formula, symmetry, theory, result, measured
MgCo2Mn2O8, Imm2, r²SCAN+U, ρ_calc 4.77 g/cc; signed distance to the hull of all other phases (positive above) 31 meV atom⁻¹, -
PrPd3Sb2, C2/m, DFT-r2SCAN, ρ_calc 9.28 g/cc; signed distance to the hull of all other phases (positive above) -2 meV atom⁻¹; D(EF) 0.38 per eV per atom, -
BaNd2O4, Pnma, DFT-r2SCAN, ρ_calc 6.76 g/cc; signed distance to the hull of all other phases (positive above) -21 meV atom⁻¹, -
HgAu2SnS4, I-42m, r²SCAN+rVV10, ρ_calc 7.29 g/cc; signed distance to the hull of all other phases (positive above) 172 meV atom⁻¹; energy of cohesion 3.13 eV atom⁻¹; D(EF) 0.02 per eV per atom, -
Y4Fe2InGe4, C2/m, DFT-r2SCAN, ρ_calc 6.45 g/cc; signed distance to the hull of all other phases (positive above) 11 meV atom⁻¹; energy of cohesion 4.69 eV atom⁻¹; D(EF) 0.38 per eV per atom, -
MnBr2, P-3m1, r²SCAN+U+rVV10, ρ_calc 4.42 g/cc; signed distance to the hull of all other phases (positive above) -279 meV atom⁻¹, density = 4.39 g/cm³ (hexagonal)
Sb2TeCl, R-3m, r²SCAN+rVV10, ρ_calc 5.23 g/cc; signed distance to the hull of all other phases (positive above) 36 meV atom⁻¹; energy of cohesion 2.74 eV atom⁻¹, -
TaW2, P63/mmc, DFT-r2SCAN, ρ_calc 17.56 g/cc; signed distance to the hull of all other phases (positive above) 208 meV atom⁻¹; energy of cohesion 7.87 eV atom⁻¹; D(EF) 0.73 per eV per atom, -
Ca2LaRuO6, Pc, DFT-r2SCAN, ρ_calc 5.23 g/cc; signed distance to the hull of all other phases (positive above) -20 meV atom⁻¹; energy of cohesion 5.86 eV atom⁻¹, -
Ba2ZrS4, I4/mmm, r²SCAN+rVV10, ρ_calc 4.23 g/cc; signed distance to the hull of all other phases (positive above) -2 meV atom⁻¹; energy of cohesion 5.50 eV atom⁻¹, -
La2Cu2In, P4/mbm, DFT-r2SCAN, ρ_calc 7.11 g/cc; signed distance to the hull of all other phases (positive above) 2 meV atom⁻¹; energy of cohesion 3.98 eV atom⁻¹; D(EF) 0.69 per eV per atom, -
Tb3CuGa3, C2/m, DFT-r2SCAN, ρ_calc 8.16 g/cc; signed distance to the hull of all other phases (positive above) 14 meV atom⁻¹; D(EF) 0.43 per eV per atom, -
Ba2MgCd6, P-3m1, DFT-r2SCAN, ρ_calc 6.25 g/cc; signed distance to the hull of all other phases (positive above) 50 meV atom⁻¹; energy of cohesion 1.62 eV atom⁻¹; D(EF) 0.71 per eV per atom, -
CaZn2Se3, Cc, DFT-r2SCAN, ρ_calc 4.29 g/cc; signed distance to the hull of all other phases (positive above) 150 meV atom⁻¹; energy of cohesion 3.29 eV atom⁻¹, -
MgFeAl6Si2O12(BO3)2, Pmc21, r²SCAN+U, ρ_calc 3.07 g/cc; signed distance to the hull of all other phases (positive above) 0 meV atom⁻¹, -
Sr2Pb2CuFeO6, Pnc2, r²SCAN+U, ρ_calc 7.16 g/cc; signed distance to the hull of all other phases (positive above) 2 meV atom⁻¹, -